At the r2SCAN on HSE06 geometries level, the Sr–N complex (Sr(Hf)–N(O)) in ZrHfO4 (Pc) (polar orthorhombic phase, Hf and Zr in alternate (001) planes, charge +2, spin 1/2, on the O site with 2 Hf and 1 Zr at a mean 2.11 Å, about C1 symmetry, nucleus: Zr with 6 O at 1.99 to 2.48 Å and 1 N at 2.23 Å, 2.23 Å from the atom with the most spin) (remark: the isotropic part is numerically unsure by about 3 MHz; the isotropic part lacks core polarization; in a test radical the isotropic part was over 25% off the all-electron value) shows an isotropic ⁹¹Zr hyperfine coupling a of -16.8 MHz.

According to hybrid DFT (HSE06), the Ta–N complex (Ta(Zr)–N(O)) in monoclinic ZrO2 (charge +1, spin 1/2, on the O site with 3 Zr at a mean 2.09 Å, about C1 symmetry, nucleus: Zr with 6 O at 2.06 to 2.25 Å and 1 N at 2.18 Å, 2.18 Å from the atom with the most spin) (remark: hardly checked against measurements for such a metal; this charge is never the stable one; the isotropic part is numerically unsure by about 3 MHz; the isotropic part lacks core polarization) has an isotropic ⁹¹Zr hyperfine coupling a of 12.3 MHz.